Computed values

N12 gives CdSnPAs [I2$_1$2$_1$2$_1$] (+1% biaxial strain in the (100) plane) a minimum optical phonon frequency ω$_{min}$ at the Γ point (imaginary modes negative) of 54.78 cm-1.
PET-OMat-S (machine-learned potential) gives Zr$_2$VC$_3$ [P4/mmm] a minimum optical phonon frequency ω$_{min}$ at the Γ point (imaginary modes negative) of 100.1 cm-1.
HSE06+D3(BJ) predicts that TaPtS$_3$Se [P3m1] has a minimum optical phonon frequency ω$_{min}$ at the Γ point (imaginary modes negative) of 23.51 cm-1.
PBEsol gives wurtzite BeTe (at 1 GPa) a minimum optical phonon frequency ω$_{min}$ at the Γ point (imaginary modes negative) of 64.98 cm-1, an average κ$_L$ at room temperature of 71.67 W/mK, a phonon thermal conductivity perpendicular to the c-axis at room temperature of 73.03 W/mK, a c-axis lattice thermal conductivity at room temperature of 68.94 W/mK and a mean phonon thermal conductivity κ$_{ph}$ at room temperature, excluding phonon-isotope scattering of 135.8 W/mK.